Q: What does r2SCAN+rVV10 give for the etch step F2(g) → F (on a further Ge and a further Si) + F (on the site's own Si), with the surface's Ge-Si parted (the first reaction of F2 near the Si-Ge dimer bond of (*Ge)2(*GeF)SiF) on (100)-(2×1) Si0.5Ge0.5 with one F on each dimer atom (near the site: one Ge atom starts bonded to F at 1.74, Si at 2.40, Si at 2.41, Si at 2.46 Å, 1.22 nm² cell) (remark: one random arrangement of the alloy)?
A: The zero-point energy correction to the pre-reaction adsorption energy is 0.03 eV and the change in zero-point energy from the separated reactants to the product is 0.05 eV.

Q: What does BEEF-vdW on rev-vdW-DF2 geometries give for an ordered monolayer of the carboxylic acid C7H5F9O2 (R-COOH → RCOO* + H*, R = 1H,1H,2H,2H-perfluorohexyl, H* on a surface anion) on bare wurtzite ZnO(10-10) (2.98 molecules per nm², 1 per cell) (remark: this kind of calculation missed its lab check; such changes were mostly too negative)?
A: The work function change upon coating (vacuum level shift, no band bending) is 0.55 eV.

Q: What does DD-PBE0 on HSE06 geometries give for Ag on Sn's site in rutile SnO2 [P42/mnm] (charge -1, spin 1, about D2h symmetry, nucleus: Ag with 6 O at 2.12 to 2.14 Å, part of the defect and with the most spin) (remark: transition-metal guests' couplings missed their lab check; the orbital term is left out, and may be large)?
A: The (A∥ − A_iso)/2 for ¹⁰⁷Ag is 2.96 MHz.

Task: estimate the PBEsol ΔSCF on r2SCAN geometries result for a Mo atom (bonded to 1 F at 2.14 Å, 1 O at 2.22 Å and 8 Mo at 2.65 to 3.17 Å; bonded to the added F; in the electrode's outer plane) at interstitial F (1.7 Å into the amorphous SiO2 from the electrode's outer plane) in a stack of metal-insulator-metal stack (amorphous SiO2, Mo(110) electrodes, O excess of 1.8 atoms/nm²) (remark: atoms' shifts narrowly missed their lab check; one small model of the interface; the stack has a lower, rebuilt form).
Answer: Mo 3d5/2 core-electron binding energy (CEBE) from the Fermi level, with one-line calibration to experiment 228.31 eV, Mo 3d CLS vs. the average BE in the defect-free electrode interior 0.18 eV, molybdenum 3d chemical shift excluding final-state screening, referred to the average photoemission line inside the electrode when the defect is not present 0.38 eV and ΔEB(Mo 3d), final-state component, with zero at the mean line inside the electrode of the defect-free stack -0.20 eV

Task: estimate the RPBE//rev-vdW-DF2 result for the elementary step Si2H6* → SiH3SiH2* + H* on the F-precovered (5.1 per nm²) Si-terminated PtSi(011) surface, axes b < a < c (slab cell with a surface area of 1.58 nm²) (remark: it binds differently on the clean surface).
Answer: change in apparent activation energy relative to the clean surface, both measured from the gas phase 0.44 eV

Task: estimate the r2SCAN+rVV10 with PBEsol's Born charges and ε∞ result for perovskite (BaTiO3)_8 containing 1 Ti-site Sc and 1 O-site F (clamped single-domain crystal at 0 K, lowest-energy atomic arrangement found, optimized at zero stress, space group Cm, referred to pseudocubic axes a ≤ b ≤ c) (remark: this method missed its lab check; the cell is polar, so this may be a frozen ferroelectric's response).
Answer: smallest principal static dielectric constant εs,min 24.7, intermediate principal value of the static permittivity tensor 47.2 and static dielectric constant κ along the highest-permittivity principal axis 57.9

Q: What does rev-vdW-DF2 give for the band of the bend of OH bonded to Si (mixed with the antisymmetric N-C stretch of CH3 bonded to N; rock of CH3 bonded to N; the higher in wavenumber of 2 such; 2 modes per cell) at the reacting site before the step O-H* + O-Hf(C5H5)(NMe2)2* → (O)2Hf(C5H5)(NMe2)* + HNMe2 (earlier: HfCp(NMe2)3 binds at O-H and loses NMe2 as HNMe2) on OH-terminated amorphous SiO2 (4.1 OH nm⁻²) (1.5 nm² per periodic cell) (remark: not checked against measurements; one small patch, and a learned potential made the glass)?
A: The integrated IR absorption intensity per cell, polarised along the surface normal is 14 km/mol.

Q: What does r2SCAN+rVV10 give for polar orthorhombic (Pca21) HfO2 with S on 3.12% of the anion sites (stress-free, Hf32O62S2 cell, uniform polarization reversal with oxygen crossing the cation planes, through Pbcm)?
A: The mean distance moved by the anions relative to the cations is 0.622 angstrom and the effective anion charge averaged over the switching path is -2.06 e.

Task: estimate the r2SCAN on HSE06 geometries result for Mg on Ti's site next to interstitial H in anatase TiO2 [I41/amd] (charge 0, spin 1/2, about Cs symmetry, nucleus: O with 3 Ti at 1.91 to 2.00 Å, 2.7 Å from the atom with the most spin, mean of 2 alike) (remark: this charge is never the stable one).
Answer: ¹⁷O quadrupolar coupling constant CQ -1.01 MHz and net spin within the atom's Voronoi cell 0.047 electrons

Q: What does HSE06-D3(BJ)//r2SCAN+rVV10 give for the etch step (*N)2(*NH)SiH + HF(g) + HF(g) → (*N)2(*NH)SiF + HF(g) + H2(g) (HF replacing H, with a second HF as the proton's relay) on β-Si3N4(0001) surface with 6.0 Si-H and 6.0 NH groups per nm² (A_cell = 1.50 nm²) (remark: r2SCAN+rVV10 missed its lab check on barriers)?
A: The reaction barrier measured from the adsorbed initial state is 1.79 eV, the ΔE‡ measured from the separated reactants is 0.84 eV and the reverse barrier from the adsorbed products is 2.70 eV.

Task: estimate the LDA result for layered perovskite Sr5Ti4O13 (Ruddlesden-Popper) with 2 K in place of Sr and 2 Ta in place of Ti for every 2 formula units (lowest-energy arrangement found, stress-free, space group C2, axes of the ideal Ruddlesden-Popper cell with a ≤ b) (remark: the same calculation in r2SCAN+rVV10 missed its lab check; the cell is polar, so this may be a frozen ferroelectric's response).
Answer: soft TO mode frequency for E ∥ a 94 cm-1, frequency of the soft mode polarized along b 94 cm-1, soft phonon frequency for polarization along c 113 cm-1, soft-mode fraction of the ionic dielectric constant along a 0.11, soft-mode fraction of the ionic dielectric tensor component ε_ion,bb 0.16 and soft-mode fraction of the ionic dielectric tensor component ε_ion,cc 0.13

Task: estimate the r2SCAN result for Ni on Ta's site in rock-salt TaC [Fm-3m] (remark: not checked against measurements).
Answer: minimum principal component of the elastic dipole tensor (positive = expansive) -1.8 eV, intermediate eigenvalue of the elastic dipole tensor (positive for lattice expansion) -1.8 eV and largest principal value of the elastic dipole tensor (positive for lattice expansion) 2.7 eV

Task: estimate the HSE06 on r2SCAN geometries result for a Zn atom (bonded to 4 O; 2.51 Å from the defect) at two interstitial H from a split H2 (charge 0; as one H on metal and a hydroxyl; the metals nearest to either H are Zn at 1.6 Å, Zn at 2.4 Å, Zn at 2.5 Å, In at 2.6 Å and In at 2.7 Å) in amorphous indium-zinc oxide (1:5 In:Zn) (remark: such values missed their lab check; a learned potential made the glass; includes a lasting rearrangement of the glass).
Answer: zinc-67 quadrupolar coupling C_Q 11.4 MHz

Task: estimate the r2SCAN+rVV10//rev-vdW-DF2 result for SiCl4* → SiCl3* + Cl* on the Ni-terminated δ-Ni2Si(100) surface (b < a < c setting) with 13.4 Si/nm² preadsorbed (slab cell with a surface area of 1.05 nm²) (remark: the same calculation in rev-vdW-DF2 missed its lab check on clean surfaces' barriers; the surface itself rearranges; the saddle is mainly another motion than the bond's breaking).
Answer: reverse Ea relative to isolated adsorbed products 2.54 eV

Task: estimate the r2SCAN result for In interstitial in a-Ti42Si8N50 (largest interstitial voids as initial sites, relaxed, arithmetic mean over sites) (remark: not checked against measurements; a learned potential made the glass).
Answer: solution energy relative to bulk In 1.09 eV

Task: estimate the PBEsol on rescaled r2SCAN geometries result for a pair of substitutional molybdenum (replacing ruthenium) and interstitial carbon atoms in ruthenium (Ru) [No. 194] (separated by 3.60 Å, 2 host atoms adjacent to both, 6 Ru around C, 96-site supercell) (remark: not checked against measurements).
Answer: pair binding energy (positive when binding is favorable) 0.042 eV

Q: What does PBEsol on r2SCAN geometries give for Os dissolved in tungsten disilicide (WSi2) [No. 139] (rich limits from the elemental reference phases or the onset of spontaneous vacancy formation, neglecting secondary compound phases) (remark: not checked against measurements; may not be converged with the cell's size; this route is in doubt)?
A: The activation energy for interstitial diffusion at equilibrium under W-rich conditions, referenced to the most stable site is 8.27 eV and the activation energy for interstitial diffusion at equilibrium under Si-rich conditions, referenced to the most stable site is 9.61 eV.

Q: What does DD-r2SCAN give for the N_O-Li_Zn associate in IGZO (InGaZnO4) [No. 10] (cation-ordered structure, O site coordinated by 2 Ga + 2 Zn, average distance 2.03 Å, total magnetic moment 1 μB for q = +3 and 2 μB for q = +2, metastable configuration for q = +3) (remark: it has rearranged away from the named sites; one charge is never the lowest (negative U))?
A: The (2+/3+) defect level above the top of the valence band is 0.32 eV and the (2+/3+) defect level below the bottom of the conduction band is 3.76 eV.

Q: What does r2SCAN give for the Va_Ga-Te_As associate in ZB gallium arsenide (overall spin moment 2 μB when the defect charge is 0, 1 μB when it is -1) (remark: depends on the cell's size; such values missed their lab check)?
A: The luminescence band width at 0 K for capture of a hole by the defect with charge -1 is 0.08 eV.

Q: What does r2SCAN give for an O atom (bonded to 3 In; 3.89 Å from the defect) at interstitial H (charge +1; as a hydroxyl; nearest metals Zn at 2.3 Å, Zn at 2.4 Å, Ga at 2.8 Å, Zn at 3.1 Å and Ga at 3.2 Å) in amorphous indium gallium zinc oxide with an atomic ratio of In:Ga:Zn = 1:1:2 (remark: such values missed their lab check; a learned potential made the glass)?
A: The nuclear quadrupole coupling constant C_Q of ¹⁷O is 4.48 MHz and the ηQ is 0.40.

Task: estimate the ωB97M-V/SMD//B3LYP-D4 result for the aqueous cleavage of the Ge-Ge bond of Ge(OH)2F-GeH3 (a cluster model of germanium) by HF2⁻ (3 further explicit waters, etchant at 1 mol/L, associative path) (remark: this method missed its lab check).
Answer: TS4 electronic energy for the H-transfer step referenced to the reactants at infinite separation 67.4 kJ/mol and product complex (PC) electronic energy relative to infinitely separated reactants -70.7 kJ/mol

Task: estimate the r2SCAN+rVV10 result for the band of the antisymmetric N-H stretch of weakly hydrogen-bonded NH2 bonded to Al (2 modes per cell) at the reacting site before the step N-H* + N-Hf(NH2)3* → (N)2Hf(NH2)2* + NH3 (earlier: HfCl4 binds at N-H and loses Cl as HCl, then NH3 replaces the grafted group's Cl with NH2, releasing HCl (three times)) on (10-10) surface of AlN with one NH2 group bonded to each outermost aluminum and one hydrogen atom to each outermost nitrogen (0.9 nm² per periodic cell) (remark: not checked against measurements).
Answer: integrated IR absorption intensity per cell, polarised along the surface normal 0.5 km/mol

Q: What does RPBE//r2SCAN+rVV10 give for the reaction NH3(g) → NH2* + H* (dissociative adsorption) at the two atoms of the upper terrace's last dimer (bare Si and bare Si) on clean stepped Si(001)-2×1 with rebonded SB steps (in-plane supercell area 4.73 nm²) (remark: r2SCAN+rVV10 missed its lab check on barriers; the steps were kept buckled, though a level form with spins is lower in some methods)?
A: The activation energy with respect to the adsorbed reactant is 1.03 eV, the apparent barrier referenced to separated reactants is -0.05 eV and the reverse activation energy is 1.61 eV.

Task: estimate the PBE0-D3(BJ)/SMD//B3LYP-D4 result for aqueous-phase scission of the zinc–sulfur bond in Zn(OH)(H2O)2-SH (a molecular model for ZnS) by HF (3 additional explicit water molecules, 1 M etchant, pathway in which the metal first binds the incoming group) (remark: this method missed its lab check; includes the metal's uptake of water; the metal may hold too few waters).
Answer: ΔG(separated reactants → reactant complex) at 25 °C -41.5 kJ/mol, Gibbs free energy of the first transition state (Zn-F bond formation) relative to the separated reactants at 25 °C -4.0 kJ/mol, Gibbs energy with respect to the infinitely separated reactants of the intermediate with the bond intact and a new group other than water coordinated to the metal at 25 °C -43.4 kJ/mol, free energy of the second transition state (Zn–S bond breaking) relative to the isolated reactants at 25 °C 29.4 kJ/mol and relative Gibbs energy of the post-reaction complex (25 °C, separated reactants as zero) 16.5 kJ/mol

Q: What does PBE0-D3(BJ)//ωB97X-D3(BJ) give for the gas-phase proton-transfer reaction RhF6 + CH3OH → Rh(CH3O)F5 + HF (remark: the same calculation in ωB97M-V missed its lab check on activation energies; spin-contaminated; part of the path wasn't followed, so the barrier may be higher)?
A: The enthalpy of the doublet transition state relative to the separated reactants at 298 K is 54.4 kJ/mol.

Task: estimate the PBE0-D3(BJ)/SMD//B3LYP-D4 result for the cluster-model (Si10, H-capped, (100)-like) edge Si(OH)F-Si bond under oxidation by peracetic acid (PAA) with HF in aqueous solution (microsolvated with 3 more H2O, 1 mol/L etchant, pre-formed etchant complex, alternative route, oxidation in several steps) (remark: this method missed its lab check).
Answer: free energy of activation ΔG_act (25 °C, max. rise from reactants or any prior minimum) 58.7 kJ/mol

Q: What does r2SCAN on r2SCAN+rVV10 geometries give for a C atom (in a molecule with no bond to the surface; bonded to H and 2 C; one of 4 alike) of intact adsorbed benzotriazole on hydroxylated α-Al2O3(0001) surface with 15.3 bridging OH groups per nm² (at a coverage of 0.73/nm²)?
A: The atoms-in-molecules (AIM) charge on C in the ground state is 0.06 e, the Bader atomic charge q(C) in the core-hole final state, hole charge counted is -1.24 e, the screening electrons gained by the adsorbate with the core hole (Bader count, which overstates charge transfer) is 0.08 and the initial-state C 1s CLS range over like atoms (max − min) is 0.19 eV.

Q: What does r2SCAN give for Ru2Al3 [No. 139] (Os2Al3 structure, sheared on the (110) plane in the [1-10] direction, all other stresses zero)?
A: The E_strain at shear strain γ = 1.4% is 0.9 meV atom⁻¹, the E_strain at shear strain γ = 3.5% is 5.7 meV atom⁻¹, the E_strain at shear strain γ = 7% is 22.6 meV atom⁻¹, the E_strain at shear strain γ = 10.5% is 50.7 meV atom⁻¹, the E_strain at shear strain γ = 14% is 88.6 meV atom⁻¹ and the E_strain at shear strain γ = 17.5% is 134.2 meV atom⁻¹.

Task: estimate the r2SCAN+rVV10 result for GaN (10-10) slab with every top Ga bonded to one NH2 and every top N to one H, after swapping 2.0 NH2/nm² for Cl (0.99 nm² slab cell).
Answer: valence-band maximum (VBM) of the upper half-slab on the absolute vacuum scale -6.07 eV and LUMO level of the upper half of the slab relative to vacuum -3.29 eV

Q: What does HSE06 give for Bi_Ga in zinc-blende gallium antimonide [No. 216] (remark: an unsure finite-size correction; spin-orbit coupling matters here, and is left out; a charge may not be stable)?
A: The (+/2+) defect level above the top of the valence band is 0.08 eV and the (+/2+) defect level below the bottom of the conduction band is 0.80 eV.

Task: estimate the LAK on r2SCAN geometries result for an In atom (neighbours O at 2.05, 2.06, 2.12, 2.22 and 2.22 Å; nearest metal Zn at 3.11 Å; 2.44 Å from the defect) at an O vacancy with one H 2.8 Å away (charge 0; as H on metal; the missing O was bonded to 2 In and 1 Ga; the metals nearest to the vacant site are Ga at 1.8 Å, Ga at 2.3 Å, In at 2.4 Å, Zn at 2.5 Å and In at 2.9 Å) in amorphous indium gallium zinc oxide with an atomic ratio of In:Ga:Zn = 4:2:3 (remark: not checked against measurements; a learned potential made the glass; it may ionize in a larger cell; the isotropic part lacks core polarization; this form is never the stable one in HSE06).
Answer: A_iso(¹¹⁵In) -46.4 MHz, smallest-magnitude principal value of the ¹¹⁵In hyperfine tensor -43.2 MHz, A_mid(¹¹⁵In) (hyperfine principal value of intermediate magnitude) -47.0 MHz and ¹¹⁵In hyperfine interaction along the principal axis of strongest coupling -48.9 MHz

Task: estimate the r2SCAN with semicore states result for a Zn atom (bonded to 4 O at 1.87 to 2.13 Å) in amorphous indium-zinc oxide (1:2 In:Zn) (pristine structure from quench run 6) (remark: such values missed their lab check; a learned potential made the glass).
Answer: zinc-67 quadrupolar coupling C_Q -26.9 MHz